With RPBE, we obtain for a single Pd adatom at an A step (with a square microfacet) of Ir(111) (remark: the same calculation in r2SCAN+rVV10 missed its lab check on metal adatoms) an adsorption energy at the step foot, relative to the free atom (negative = bound) of -3.711 eV.